Computed values

When the (100) surface of HfTiO4 (space group Pmma) (5.8 Å film) is calculated with MACE-MPA-0 (machine-learned potential), the surface energy is 0.73 J/m^2.
When orthorhombic GeSc2Se2Te2(010) surface (space group #44) (8.5 Å thin film) is calculated with GGA-PBEsol, the surface energy is 0.36 J/m^2.
We ran PET-OMAD-S+D3(BJ) (machine-learned potential) on orthorhombic ordered In0.5Al0.5P(100) surface (space group #31) (8.0 Å thin film) and found that its surface energy is 1.01 J/m^2.
We ran GGA-PBEsol on the (001) surface of FeB-type TiSi (space group Pnma) (5.0 Å film) and found that its surface energy is 2.63 J/m^2.
When cubic RuO2(001) surface (space group #205) (9.6 Å thin film) is calculated with GGA-PBEsol, the surface energy is 1.75 J/m^2.
When rhombohedral ZrSrO2(11-20) surface (space group #160) (5.5 Å thin film) is calculated with MACE-MPA-0 (machine-learned potential), the surface energy is 0.46 J/m^2.
When the (0001) surface of α-quartz SiO2 (space group P3221) (5.5 Å film) is calculated with GGA-PBE (remark: doubtful: it includes the strain energy of another functional's geometry), the surface energy is 2.28 J/m^2. In experiments on SiO2 (quartz, P3121), the mean surface energy is 0.78 J/m² (powder).
We ran GGA-PBEsol on orthorhombic Hf2CSi(100) surface (space group #31) (4.8 Å thin film) and found that its surface energy is 2.60 J/m^2.
When tetragonal LiInO(110) surface (space group #123) (8.3 Å thin film) is calculated with WC (remark: doubtful: it includes the strain energy of another functional's geometry), the surface energy is 0.46 J/m^2.
When the (001) surface of Ni3In2Bi2 (space group C2/m) (10.2 Å film) is calculated with GGA-PBEsol, the surface energy is 0.88 J/m^2.
When tetragonal CuTi2(001) surface (space group #139) (15.9 Å thin film) is calculated with r²SCAN, the surface energy is 2.81 J/m^2.
We ran r²SCAN on ZnSe(110) surface (10.0 Å thin film) and found that its surface energy is 0.43 J/m^2. When the (110) surface of ZnSe (F-43m) is measured, the surface energy is 0.6 J/m² ((110) face, fracture energy, fracture experiments).
When full-Heusler SnMnNi2(110) surface (4.3 Å thin film) is calculated with PET-OMat-S (machine-learned potential), the surface energy is 1.25 J/m^2.
We ran GGA-PBE on half-Heusler CdLiAs(110) surface (4.5 Å thin film) and found that its surface energy is 0.43 J/m^2.
When hexagonal SnCu2Ag(11-20) surface (space group #187) (4.1 Å thin film) is calculated with r²SCAN, the surface energy is 0.88 J/m^2.
We ran GGA-PBEsol on the (11-20) surface of MgZnSSe (space group P3m1) (8.0 Å film) and found that its surface energy is 0.45 J/m^2.
When rhombohedral BiKS2(11-20) surface (space group #166) (8.2 Å thin film) is calculated with DFT-LDA (remark: doubtful: it includes the strain energy of another functional's geometry), the surface energy is 0.45 J/m^2.
We ran r²SCAN on orthorhombic Mo2WSi6(001) surface (space group #21) (19.7 Å thin film) and found that its surface energy is 2.05 J/m^2.
We ran PET-OMat-S (machine-learned potential) on tetragonal ZrTi2CN2(110) surface (space group #107) (4.4 Å thin film) and found that its surface energy is 1.33 J/m^2.
We ran GGA-PBEsol on rhombohedral PbBaS2(11-20) surface (space group #166) (6.5 Å thin film) and found that its surface energy is 0.68 J/m^2.
When the (010) surface of InS (space group Pnnm) (10.7 Å film) is calculated with GGA-PBE, the surface energy is 0.71 J/m^2.
When TiN(001) surface (4.3 Å thin film) is calculated with DFT-LDA (remark: doubtful: it includes the strain energy of another functional's geometry), the surface energy is 1.86 J/m^2.
We ran PET-OMAD-S (machine-learned potential) on rock-salt YAs(001) surface (space group #225) (11.7 Å thin film) and found that its surface energy is 0.76 J/m^2.
When the (001) surface of KF (space group Fm-3m) (13.6 Å film) is calculated with GGA-PBE, the surface energy is 0.18 J/m^2.